Computed values

[DFT (r2SCAN)] La2Ir2Ga (space group C2/c, No. 15) (remark: metallic, and in good metals electrons carry most of the heat): B/G ratio = 4.10, longitudinal sound velocity = 3.57 km/s, S-wave velocity V_S = 1.53 km/s, average speed of sound = 1.73 km/s, Debye temperature θ_D = 183 K, κ_ph,min = 0.47 W/m-K
[DFT (r2SCAN)] Nb3Ru4Ga (space group R-3m, No. 166): ε_2^inter(3 eV) = 31, ε_2^inter(5 eV) = 15